{"formula": "GeBi3SbTe7", "sg": "#156", "case": "neutral interstitial oxygen (O_i), 36-atom cell, from the pure elements", "xc": "LDA", "remark": "doubtful: it includes the strain energy of another functional's geometry", "formation energy [eV]": -1.1}
{"formula": "TiSTe", "case": "neutral vacant titanium site (VTi) in a sheet, under +3% of biaxial strain in its plane, 36-atom cell", "xc": "r2SCAN+D3(BJ)-ATM", "remark": "doubtful", "electron affinity [eV]": 5.3}
{"formula": "Sn5S3Se7", "sg": "Cm", "case": "sheet, 2 layers", "xc": "PBE+D3(BJ)", "average nearest-neighbor distance [Å]": 2.658, "vertical distance between the top and bottom atoms [Å]": 9.370, "mean interlayer d-spacing [Å]": 5.992}
{"formula": "RuCoCu2", "sg": "#156", "case": "(11-20) surface, 7.7 Å film", "xc": "PBEsol", "theoretical band gap [eV]": 0.0}
{"formula": "face-centered cubic gold", "case": "(111) surface, 21.6 Å film", "xc": "PET-OMat-S (machine-learned potential)", "γ_surf [J m⁻²]": 0.6, "observed": "Au (Fm-3m): mean surface energy 1.39 J/m² (at the melting point)"}
{"formula": "Ca6N2BiSb", "sg": "#225", "xc": "PET-OMAD-S+D3(BJ) (machine-learned potential)", "formation enthalpy [eV per atom]": -1.3}
{"formula": "chromium diantimonide", "sg": "#58", "case": "(010) surface, 3.4 Å film", "xc": "SevenNet-0 (machine-learned potential)", "remark": "not the ground state", "γ_surf [J m⁻²]": 0.6}
{"formula": "AgAl", "sg": "#166", "case": "(11-20) surface, 4.4 Å film", "xc": "PBE", "E_vac − E_F [eV]": 4.5}
{"formula": "PtAu", "sg": "#123", "xc": "r2SCAN", "remark": "doubtful", "N(E) within ~0.4 eV of E_F [states/eV per atom]": 0.699}
{"formula": "WSeTe", "case": "In substituting for W in a sheet, 1 in 12", "xc": "r2SCAN", "remark": "doubtful: the moment doesn't fit the electron count, so bands are partly filled on this k-mesh", "theoretical highest occupied to lowest unoccupied eigenvalue gap [eV]": 0.000}
{"formula": "CoCu", "sg": "#166", "xc": "PET-OMat-S (machine-learned potential)", "remark": "without LO-TO splitting", "highest-frequency Γ mode without LO–TO splitting [cm^-1]": 270}
{"formula": "rutile-type silica", "case": "(001) surface, 12.1 Å film", "xc": "r2SCAN", "electron affinity [eV]": 3.6, "observed": "SiO2 (amorphous): electron affinity 0.9 eV (300 K, approximate)"}